DFT results

| formula | symmetry | functional | result |
|---|---|---|---|
| Zr3Cu3O | Fd-3m, No. 227 | r2SCAN | volume 14.8 Å³ per atom |
| Cu8BeAl7O16 | R-3m, No. 166 | B3LYP | calculated band gap 0.00 eV |